| compound | system | functional | HOMO energy [eV] | orbital energy of the possibly diffuse LUMO [eV] | Gibbs energy of solvation in a continuum solvent [kJ mol⁻¹] | dipole moment μ about the centre of mass [D] |
|---|---|---|---|---|---|---|
| aqueous [Cu(C6H5O7)(H2O)3]⁻ | octahedral, doublet, ligand bound by 1 alcohol OH and 2 carboxyl O, protonated at coordinated alcohol O; ligand, in any protonation state: citrate | ωB97M-V/SMD//B3LYP-D4 with no outer waters | -9.556 | -0.360 | -449.0 | 21.85 |
| CeO(H<sub>2</sub>O)<sub>6</sub>²⁺ (aq) | pentagonal bipyramidal, singlet | ωB97M-V/SMD//B3LYP-D4 with no outer waters | -11.050 | -0.333 | -1016.9 | 16.04 |
| aqueous species Cd(HO<sub>2</sub>)<sub>3</sub>(H<sub>2</sub>O)<sub>2</sub>⁻ | distorted trigonal bipyramidal, singlet, ligand bound by 3 O, protonated at O ×3; ligand, in any protonation state: peroxide | ωB97M-V/SMD//B3LYP-D4 with no outer waters | -8.752 | 0.772 | -330.6 | 8.57 |
| Au(OH)(H<sub>2</sub>O)<sub>3</sub>²⁺ (aq) | square planar, singlet | ωB97M-V/SMD//B3LYP-D4 with no outer waters | -11.759 | -2.206 | -1057.2 | 8.46 |